First-principles data

| formula | system | theory | remark | ground-state Bader charge of N [e] | QTAIM charge of N in the presence of the core hole, including the hole's charge [e] | extra electrons in the adsorbate's Bader volumes with the core hole relative to the ground state (overestimate of charge transfer) |
|---|---|---|---|---|---|---|
| β-Si3N4(0001) with 6.0 NH2 and 6.0 NH per nm² | N atom (in C2H7GaN; bonded to 2 H and Ga; accepting 2 H bonds from N, donating an H bond to N) of the adsorbed product of the step N-GaEt2* + NH3 → N-GaEt(NH2)* + C2H6 (earlier: GaEt3 binds at N-H and loses Et as C2H6), coverage 0.67 per nm² | r2SCAN on r2SCAN+rVV10 geometries | the product may have lower forms | -1.43 | -1.31 | 0.25 |